Computed values

With r2SCAN, we obtain for SnWS2Se2 [Cm] a N(E) within ~0.2 eV of E_F of 0.227 states/eV per atom.